First-principles data

According to DD-PBE0 on HSE06 geometries, C on Si's site next to interstitial F in diamond cubic Si in Fd-3m (charge 0, spin 1/2, about Cs symmetry, nucleus: Si with 4 Si at 2.33 to 2.39 Å, 2.39 Å from the atom with the most spin, mean of 2 alike) (remark: this charge is never the stable one; probably depends on the cell's size; the isotropic part lacks core polarization) has an A_iso(²⁹Si) of -47.6 MHz and an anisotropic HF interaction constant b for ²⁹Si (defined by A∥ = a + 2b) of -2.25 MHz.
According to HSE06, Na_Hf in HfZrO4 in P-1 (chemically ordered alloy) has a most positive stable charge of 1 e and a lowest value of q among the stable charge states of -3 e.
At the optB86b-vdW level, a stack of MoS2, MoS2 and WS2 (bottom to top) in AbA CaC AcA stacking (sites lettered from the bottom, anions in capitals, strained to a common lattice) (remark: not checked against measurements) shows a calculated bandgap energy of 1.12 eV.
According to HSE06 ΔSCF on r2SCAN geometries, an O atom (of a hydroxyl; neighbours Zn at 1.95 Å (which has 4 O), In at 2.21 Å (6 O), In at 2.21 Å (5 O); H at 1.060 Å; 1.06 Å from the defect) at interstitial H (charge -1; as a hydroxyl; nearest metals Zn at 2.2 Å, In at 2.4 Å, Zn at 2.5 Å, In at 2.6 Å and Zn at 2.6 Å) in indium zinc oxide (amorphous, 1 In per 3 Zn) (remark: a learned potential made the glass; it may ionize in a larger cell; metals trap two of the electrons, and in HSE06 such forms are almost never as stable as charge +1; includes a lasting rearrangement of the glass; without the cell's charged background, about 0.2 eV higher per unit of positive charge) has an O 1s BE shift vs. mean O BE of the defect-free film of 0.49 eV.
At the transition-state theory on r2SCAN+rVV10 level, the reaction O-H* + Ru(tmm)(CO)3 → O-Ru(CO)3(tmm·H)* (Ru(tmm)(CO)3 = tricarbonyl(trimethylenemethane)ruthenium) at a full inhibitor layer of acetic acid (bound by AcOH + OH* → C2H3O2* + H2O; 5.4 per nm²), less one molecule per cell, on amorphous Al2O3 with 7.2 OH per nm² (1.11 nm² cell, gas at 10 Pa) (remark: not checked against measurements; one patch of a glass that a learned potential made; the product can fall back, so it assumes a further step that takes 1 s; the reference layer relaxed to a lower form; the slab has a lower form; with estimated vibrations) shows a log10 of the site-normalized net reaction rate in s⁻¹ at 150 °C, with competing channels neglected of -25.5, a log10 of the site-normalized net reaction rate in s⁻¹ at 250 °C, with competing channels neglected of -23.3 and a log10 of the site-normalized net reaction rate in s⁻¹ at 350 °C, with competing channels neglected of -21.8.
According to ωB97M-V//ωB97X-D3(BJ), gaseous MnS2⁺ (rearranged, cation of: manganese disulfide) (remark: spin-contaminated) has a ground-state spin multiplicity (2S + 1) of 3.
At the optB88-vdW//rev-vdW-DF2 level, decomposition of adsorbed CCO to adsorbed CO and adsorbed atomic carbon on the Ru(10-15) surface (remark: not checked against measurements) shows an energy change of the surface reaction, each species adsorbed on its own of -0.40 eV.
At the transition-state theory on r2SCAN+rVV10 level, the reaction [C4H9O3P]H* + MoCl5 → [C4H9O3P]MoCl4* + HCl at a full inhibitor layer of butylphosphonic acid (bound by BuPO3H2 + OH* → PC4H10O3* + H2O; 1.4 per nm²), less one molecule per cell, on OH-terminated a-WO3 (4.1 OH/nm²) as a model for tungsten native oxide (1.46 nm² slab cell, gas phase at 10 Pa) (remark: not checked against measurements; from a constrained structure, not a true saddle; one patch of a glass that a learned potential made; the true top may be higher; with estimated vibrations) shows an Arrhenius activation energy referenced to the adsorbed state at 400 °C of 0.63 eV, a log10 of the frequency factor for reaction of the adsorbed molecule in s⁻¹ at 400 °C of 13.2, a log10 of the surface reaction rate constant relative to the adsorbed state, k in s⁻¹, T = 400 °C of 8.5 and a log10 of the fraction of impinging molecules that react at 400 °C of -1.9.
At the r2SCAN+rVV10//rev-vdW-DF2 level, SiCl2CH2CHCH2(ads) on the mixed Ni–Si termination of NiSi(010) (unit cell edges b < a < c) (remark: the same calculation in rev-vdW-DF2 missed its lab check) shows an energy of formation from CH4(g), SiH4(g), HCl(g) and H2(g) of -1.59 eV.
According to PBEsol (partly with r2SCAN force constants) + T-matrix and Boltzmann transport, H_i in ZB GaAs (charge state +1, free-carrier scattering neglected) (remark: the same calculation in r2SCAN missed its lab check on dopants that give free carriers; the defect's scattering is probably a little low; from a small supercell, whose images affect the defect strongly; rough, as an atom is too loosely held to be harmonic) has a defect concentration at which κ_latt(300 K) is 10% below its defect-free value of 6.4e+18 cm⁻³ and a defect concentration at which κ_latt(300 K) is 50% below its defect-free value of 1.6e+20 cm⁻³.
According to PBEsol on r2SCAN geometries, the model's 40 Hf atoms bonded to seven O in the monoclinic HfO2(010) in a stack of stack of HfO2 (monoclinic, (010) orientation) between TiN(001) electrodes with its oxygen content raised by 3.7 atoms/nm² (remark: atoms' shifts narrowly missed their lab check; one small model of the interface; the shift's zero is unsure by a few tenths of an eV; the frozen core made Hf's shifts 21% too large in test molecules) has a site-averaged Hf 4f core-level binding-energy shift (initial-state approximation, referenced to the mean for monoclinic HfO2(010) sites 3 to 5.5 Å from the metal) of -0.04 eV, a lowest hafnium 4f binding-energy shift excluding final-state screening, referred to the average photoemission line in monoclinic-phase HfO2(010) between 3 and 5.5 Å from the metal of -0.27 eV and a highest Hf 4f binding energy shift excluding final-state effects, measured from the average line 3 to 5.5 Å away from the metal in monoclinic HfO2(010) of 0.10 eV.
According to r2SCAN with HSE06 band edges, Ru on Zn's site in zinc-blende ZnSe in F-43m (remark: such peaks were too low in GaN) has a photoluminescence peak energy for radiative recombination of a conduction-band electron with the defect in charge state +1 of 1.01 eV.
At the r2SCAN level, a Cu substitutional on B in zinc-blende BN (charge -2) shows an off-center displacement of Cu of 0.00 Å.
At the CCSD(T)//ωB97X-D3(BJ) level, the gas-phase dissociative ionization e⁻ + TiHCl → TiH⁺ + Cl + 2 e⁻ (remark: not checked against measurements) shows a thermodynamic energy threshold E_thr at 0 K of 11.57 eV.
At the r2SCAN+rVV10 level, HfO2 in the polar orthorhombic Pca2_1 structure with La replacing 6.25% and Gd replacing 6.25% of the cations, charge-balanced by vacancies on 3.12% of the O sites (σ = 0, single SQS configuration, Hf28La2Gd2O62) shows an ECN of O of 3.3 and a mean bond length around O of 2.139 Å.
At the HSE06 ΔSCF on r2SCAN+rVV10 geometries level, a Cl atom (in Cl3Hf; bonded to Hf, and to Y of the surface) of the adsorbed product of the step O-H* + HfCl4 → O-HfCl3* + HCl on hydroxyl-terminated bixbyite Y2O3(111) with 3.1 bridging OH groups per square nanometer (adsorbate coverage of 0.52 per nm²) (remark: not checked against measurements; the product may have lower forms) shows a Cl 2p3/2 core-level shift (CLS) from the line of Cl bound to Hf in gas-phase HfCl4 of -3.33 eV.